Computed values

1. gaseous TiCp2(OtBu)2: PBE0-D3(BJ) shortest Ti-C bond in the coordination sphere of the central atom 2.422 Å, longest Ti–C distance from central atom to ligand 2.477 Å, shortest Ti-O bond in the coordination sphere of the central atom 1.810 Å, longest Ti–O distance from central atom to ligand 1.829 Å, partial charge on the central Ti from IAO population analysis 1.38 e, Bader partial charge on the Ti centre 2.09 e
2. gaseous TiCp2F2: PBE0-D3(BJ) shortest Ti-C bond in the coordination sphere of the central atom 2.379 Å, longest Ti–C distance from central atom to ligand 2.415 Å, Ti-F bond length (central atom to ligand) 1.818 Å, partial charge on the central Ti from IAO population analysis 1.49 e, Bader partial charge on the Ti centre 2.10 e
3. gaseous TiCp2Me⁻, triplet, anion of: bis(cyclopentadienyl)(methyl)titanium: ωB97X-D3(BJ) shortest Ti–C bond length (central atom to ligand) 2.273 Å, maximum Ti–C distance (central atom to ligand) 2.435 Å, smallest C–Ti–Cp bond angle 108 degrees, greatest angle between the Ti–C and Ti–Cp vectors 110 degrees, Cnt–Ti–Cnt angle (Cnt = cyclopentadienyl centroid) 142 degrees
4. gaseous TiCp2HMe: PBE0-D3(BJ) shortest Ti-C bond in the coordination sphere of the central atom 2.140 Å, longest Ti–C distance from central atom to ligand 2.392 Å, Ti-H bond length (central atom to ligand) 1.690 Å, partial charge on the central Ti from IAO population analysis 1.14 e, Bader partial charge on the Ti centre 1.77 e
5. gaseous TiCp2H2: PBE0-D3(BJ) shortest Ti-C bond in the coordination sphere of the central atom 2.314 Å, longest Ti–C distance from central atom to ligand 2.372 Å, Ti-H bond length (central atom to ligand) 1.701 Å, partial charge on the central Ti from IAO population analysis 1.04 e, Bader partial charge on the Ti centre 1.73 e
6. gaseous Ti(MeCp)(OMe)3: PBE0-D3(BJ) shortest Ti-C bond in the coordination sphere of the central atom 2.367 Å, longest Ti–C distance from central atom to ligand 2.415 Å, shortest Ti-O bond in the coordination sphere of the central atom 1.800 Å, longest Ti–O distance from central atom to ligand 1.834 Å, partial charge on the central Ti from IAO population analysis 1.44 e, Bader partial charge on the Ti centre 2.18 e
7. gaseous TiCp(NH2)3: PBE0-D3(BJ) shortest Ti-C bond in the coordination sphere of the central atom 2.345 Å, longest Ti–C distance from central atom to ligand 2.419 Å, Ti-N bond length (central atom to ligand) 1.907 Å, partial charge on the central Ti from IAO population analysis 1.35 e, Bader partial charge on the Ti centre 2.09 e
8. gaseous TiEtCl2⁻, triplet, rearranged, anion of: dichloro(ethyl)titanium: ωB97X-D3(BJ) d_min(Ti–C) 2.174 Å, d_min(Ti–Cl) 2.353 Å
9. gaseous TiCpBr3⁺, doublet, cation of: tribromo(cyclopentadienyl)titanium: ωB97X-D3(BJ) shortest Ti–C bond length (central atom to ligand) 2.289 Å, maximum Ti–C distance (central atom to ligand) 2.312 Å, shortest Ti–Br bond length (central atom to ligand) 2.288 Å, maximum Ti–Br distance (central atom to ligand) 2.429 Å, smallest angle subtended at titanium by two bonded bromine atoms 72 degrees, widest angle at titanium between two Ti–Br bonds 109 degrees